Simulation summary

Within r²SCAN molecular dynamics, the recoil ejection of GeH2 from the surface of H-terminated Si0.5Ge0.5(100)-(2×1) (one H per dimer atom) after addition of 0.8 HF per nm² (kick along the outward normal to the group GeH2 as a whole, which has 1 Ge-Si and 1 Ge-Ge bonds to the surface and whose Ge lies 1.38 Å below the highest atom, 1.22 nm² cell at 0 K, one trajectory after a recoil of 5.391 eV) is found to have a force pulling the GeH2 back (at 494.8 fs) of 0.03 eV/Å.